Computed values

1. amorphous InGaZnO4 of low density (5.24 g/cm³), Ga atom (with a share of the trapped electrons; neighbours O at 1.86, 1.88 and 1.88 Å; nearest metal In at 2.70 Å; 3.15 Å from the defect) at interstitial H (charge -1; as a hydroxyl; nearest metals In at 2.4 Å, In at 2.5 Å, Zn at 2.6 Å, Zn at 2.8 Å and Ga at 3.1 Å): r²SCAN (remark: such values missed their lab check; a learned potential made the glass; metals trap two of the electrons, and in HSE06 such forms are almost never as stable as charge +1; includes a lasting rearrangement of the glass) ⁷¹Ga C_Q 12.1 MHz, electric field gradient asymmetry parameter 0.34